According to optB88-vdW//r2SCAN+rVV10, H2O adsorbed on a full inhibitor layer of 2,2,6,6-tetramethyl-3,5-heptanedione (enol) (bound by Hthd + OH* → C11H19O2* + H2O; 1.4 per nm²) on amorphous SiO2 surface with an OH density of 4.1 nm⁻² (A = 1.45 nm² per cell) (remark: r2SCAN+rVV10 missed its lab check on layers' densities and losses; one patch of a glass that a learned potential made; the reference surface relaxed to a lower form; the slab has a lower form) has a molecular adsorption energy (negative if bound) of -0.47 eV.

At the rev-vdW-DF2//r2SCAN+rVV10 level, tris(dimethylamino)silane adsorbed on a full inhibitor layer of butanethiol (bound by BuSH → C4H9* + S* + ½ H2; 2.7 per nm²), less one molecule per cell, on W(110) (clean surface) (A = 1.48 nm² per cell) (remark: not checked against measurements) shows a molecular adsorption energy (negative if bound) of -0.83 eV.